compound & case & theory & remark & result \\
\hline
indium zinc oxide (amorphous, 2 In per 1 Zn) & O atom (bonded to 3 In at 2.07 to 2.09 Å), quenched structure 7, no defects & r2SCAN & such values missed their lab check; a learned potential made the glass & C_Q(¹⁷O) 4.35 MHz; η$_Q$ 0.48 \\
amorphous InGaZnO_x (In/Ga/Zn molar ratio 2/3/1) & O atom (bonded to 2 In and 1 Ga; 3.96 Å from the defect) at an O vacancy holding one H (charge +1; as H on metal; the missing O was bonded to 2 In and 2 Ga; nearest metals Ga at 1.9 Å, Ga at 2.4 Å, In at 2.4 Å, In at 2.8 Å and In at 3.4 Å) & HSE06 on r2SCAN geometries & such values missed their lab check; a learned potential made the glass & C_Q(¹⁷O) 4.09 MHz \\
indium zinc oxide (amorphous, 1 In per 2 Zn) & O atom (bonded to 2 In and 2 Zn; to 3 In and 2 Zn without the defect; 3.37 Å from the defect) at an O vacancy with two H 4.3 Å away (charge 0; as two H on metals; the missing O was bonded to 4 In; the metals nearest to the vacant site are In at 2.2 Å, In at 2.7 Å, In at 2.7 Å, In at 2.9 Å and Zn at 3.0 Å) & r2SCAN & such values missed their lab check; a learned potential made the glass; includes a lasting rearrangement of the glass & C_Q(¹⁷O) -1.28 MHz; η$_Q$ 0.73 \\
amorphous In-Ga-Zn oxide (In:Ga:Zn = 4:1:1) & O atom (bonded to 1 In and 3 Zn; 2.76 Å from the defect) at an O vacancy (charge 0; the missing O was bonded to 3 In and 2 Zn; nearest metals In at 1.5 Å, In at 2.3 Å, In at 2.4 Å, Zn at 2.4 Å and Zn at 2.5 Å) & LAK on r2SCAN geometries & such values missed their lab check; a learned potential made the glass & C_Q(¹⁷O) 2.36 MHz \\
indium gallium oxide (amorphous, 2 In per 1 Ga) & O atom (bonded to 3 In and 1 Ga; 3.33 Å from the defect) at an O vacancy holding two H (charge 0; as two H on metals; the missing O was bonded to 1 In and 2 Ga; nearest metals Ga at 2.0 Å, Ga at 2.1 Å, In at 2.4 Å, In at 2.9 Å and Ga at 3.6 Å) & HSE06 on r2SCAN geometries & such values missed their lab check; a learned potential made the glass; the sign means little, as η is near 1 & C_Q(¹⁷O) 3.02 MHz \\
Ga$_2$O$_3$ in the amorphous phase & O atom (bonded to 3 Ga; 2.03 Å from the defect) at an O vacancy (charge 0; the missing O was bonded to 3 Ga; nearest metals Ga at 1.4 Å, Ga at 1.7 Å, Ga at 2.3 Å, Ga at 3.3 Å and Ga at 3.4 Å) & LAK on r2SCAN geometries & such values missed their lab check; a learned potential made the glass; includes a lasting rearrangement of the glass & C_Q(¹⁷O) 4.49 MHz \\
amorphous In-Zn oxide (In:Zn = 1:1) & O atom (bonded to 3 In and 1 Zn; 3.11 Å from the defect) at an O vacancy holding one H (charge +1; as H on metal; the missing O was bonded to 3 In and 1 Zn; nearest metals Zn at 1.8 Å, In at 2.2 Å, In at 2.3 Å, In at 2.8 Å and In at 2.9 Å) & HSE06 on r2SCAN geometries & such values missed their lab check; a learned potential made the glass & C_Q(¹⁷O) -3.24 MHz \\
amorphous In-Ga oxide (In:Ga = 1:5) & O atom (bonded to 1 In and 2 Ga; 3.20 Å from the defect) at an O vacancy holding one H (charge +1; as H on metal; the missing O was bonded to 1 In and 2 Ga; nearest metals Ga at 1.6 Å, Ga at 2.0 Å, In at 2.5 Å, Ga at 3.3 Å and Ga at 3.6 Å) & HSE06 on r2SCAN geometries & such values missed their lab check; a learned potential made the glass & C_Q(¹⁷O) 4.39 MHz \\
gallium zinc oxide (amorphous, 2 Ga per 1 Zn) & O atom (bonded to 2 Ga; 3.78 Å from the defect) at an O vacancy holding one H (charge +1; as H on metal; the missing O was bonded to 2 Ga and 1 Zn; nearest metals Ga at 1.6 Å, Zn at 2.4 Å, Ga at 2.4 Å, Ga at 3.1 Å and Ga at 3.1 Å) & r2SCAN & such values missed their lab check; a learned potential made the glass & C_Q(¹⁷O) -5.65 MHz; η$_Q$ 0.56 \\
amorphous In-Ga-Zn oxide (In:Ga:Zn = 1:3:6) & O atom (bonded to 1 Ga and 2 Zn; 2.86 Å from the defect) at two interstitial H from a split H2 (charge 0; as one H on metal and a hydroxyl; the metals nearest to either H are Zn at 1.7 Å, Zn at 1.8 Å, Ga at 2.3 Å, Zn at 2.5 Å and In at 2.7 Å) & r2SCAN & such values missed their lab check; a learned potential made the glass & C_Q(¹⁷O) 5.05 MHz; η$_Q$ 0.67 \\
indium zinc oxide (amorphous, 5 In per 1 Zn) & O atom (bonded to 4 In; 2.45 Å from the defect) at interstitial H (charge -1; as H on metal; nearest metals Zn at 1.7 Å, In at 1.9 Å, In at 2.3 Å, In at 3.1 Å and In at 3.4 Å) & LAK on r2SCAN geometries & such values missed their lab check; a learned potential made the glass; usually not the lowest form at this charge & C_Q(¹⁷O) 2.44 MHz \\
indium gallium oxide (amorphous, 1 In per 2 Ga) & O atom (bonded to 2 In and 2 Ga; 4.00 Å from the defect) at interstitial H (charge -1; as H on metal; nearest metals In at 1.8 Å, Ga at 2.3 Å, Ga at 2.5 Å, In at 3.0 Å and In at 3.1 Å) & HSE06 on r2SCAN geometries & such values missed their lab check; a learned potential made the glass; usually not the lowest form at this charge & C_Q(¹⁷O) -3.02 MHz \\
amorphous Ga-Zn oxide (Ga:Zn = 1:1) & O atom (bonded to 2 Ga and 1 Zn; 3.18 Å from the defect) at interstitial H (charge -1; as a hydroxyl; nearest metals Zn at 2.6 Å, Ga at 2.6 Å, Zn at 2.7 Å, Zn at 2.8 Å and Ga at 2.9 Å) & LAK on r2SCAN geometries & such values missed their lab check; a learned potential made the glass; metals trap two of the electrons; the sign means little, as η is near 1 & C_Q(¹⁷O) 4.16 MHz \\
amorphous InGaZnO4 (cooled at 3 K/ps) & O atom (bonded to 1 In, 1 Ga and 2 Zn; to 1 In and 2 Zn without the defect; 3.61 Å from the defect) at interstitial H (charge +1; as a hydroxyl; nearest metals Ga at 2.3 Å, Ga at 2.6 Å, In at 2.8 Å, Zn at 2.9 Å and In at 3.0 Å) & r2SCAN & such values missed their lab check; a learned potential made the glass; includes a lasting rearrangement of the glass & C_Q(¹⁷O) 2.20 MHz; η$_Q$ 0.23 \\
amorphous In-Ga-Zn oxide (In:Ga:Zn = 1:1:2) & O atom (bonded to 4 Zn; 3.78 Å from the defect) at an O vacancy holding one H (charge +1; as H on metal; the missing O was bonded to 2 Ga and 1 Zn; nearest metals Ga at 1.8 Å, Zn at 2.2 Å, Ga at 2.9 Å, Zn at 3.1 Å and Zn at 3.2 Å) & r2SCAN & such values missed their lab check; a learned potential made the glass; includes a lasting rearrangement of the glass & C_Q(¹⁷O) -2.43 MHz; η$_Q$ 0.39 \\
amorphous InGaZnO_x (In/Ga/Zn molar ratio 3/1/2) & O atom (bonded to 1 In, 1 Ga and 1 Zn; 3.15 Å from the defect) at interstitial H (charge -1; as a hydroxyl; nearest metals Zn at 2.4 Å, Zn at 2.5 Å, Ga at 2.9 Å, Ga at 3.2 Å and In at 3.3 Å) & r2SCAN & such values missed their lab check; a learned potential made the glass; it may ionize in a larger cell; metals trap two of the electrons, and in HSE06 such forms are almost never as stable as charge +1; includes a lasting rearrangement of the glass & C_Q(¹⁷O) 5.26 MHz; η$_Q$ 0.08 \\